Calculated properties

Calculations on CoCp(CO)2 adsorbed on bare α-quartz SiO2(0001), closed by siloxane bridges (coverage 0.70 per nm², intact) with HSE06-D3//r2SCAN+rVV10 (remark: not checked against measurements) yield an adsorption energy (negative if bound) of -0.60 eV.